Calculated properties

We ran HSE06 on r2SCAN geometries on 1.4×10²¹ cm⁻³ Ge-doped InAlP₂ (P-4m2 host, In-site dopant fraction 12.5%) (ordered alloy, periodic dopants in charge state q = 0, undoped lattice parameters from r2SCAN, w/o SOC) (remark: not checked against measurements; one dopant per cell can't show mixed charge states) and found that its number of free carriers per dopant atom in the host bands is 0.00. We ran optB86b-vdW on r2SCAN geometries on Ga diffusion by exchange with a vacancy in cubic N1 Ti1 in Fm3̄m, no. 225 (N-site substitutional–vacancy pair, vacancy also on the N site) (remark: the same calculation in r2SCAN missed its lab check) and found that its activation energy for diffusion with a frozen-in vacancy concentration is 2.83 eV. We ran one-shot HSE06 on r2SCAN+rVV10 orbitals and geometries on a polar o-phase (Pca21) Hf₀.₅Zr₀.₅O₂ (100) film with 6 layers of metal ions and vacuum on both sides (polarization along c, layer-ordered Hf/Zr, 1×2 surface cell, clean faces, 2 Lu on Hf sites and 1 O vacancy per 51 Å², dopants in the surface cation layer on the side whose vacuum level was lower in the undoped film) (remark: the same calculation in r2SCAN+rVV10 missed its lab check; the doped film is only metastable; includes a rearrangement of a face with the dopants in the middle) and found that its segregation energy per Lu atom from the film center, negative if favored is -0.274 eV per Lu. We ran binary-encounter-Bethe (BEB) theory on G0W0 levels//ωB97X-D3(BJ) on gaseous Mo(MeCp)(CO)(NO) (name: carbonyl(methylcyclopentadienyl)(nitrosyl)molybdenum) (remark: not checked against measurements) and found that its total electron ionization cross section at 50 eV is 25.9 Å², its total electron ionization cross section at 70 eV is 27.5 Å², its total electron ionization cross section at 100 eV is 26.9 Å², its total electron ionization cross section at 200 eV is 21.6 Å², its total electron ionization cross section at 500 eV is 12.9 Å² and its total electron ionization cross section at 1000 eV is 7.84 Å².